First-principles data

When WPd5Pt3 [Imm2] is calculated with EAM (force field), the Hill shear modulus is 49.58 GPa, the Young's modulus E in the Hill approximation is 138.9 GPa, the highest Γ-point phonon frequency of the simulation cell is 189.5 cm-1, the enthalpy of mixing ΔH_mix from the I4/mmm end members WPt8 and WPd8 is 0.260 meV/atom, the Hill-averaged Poisson ratio is 0.401 and the longitudinal wave speed cL in a polycrystal is 4.336 km/s.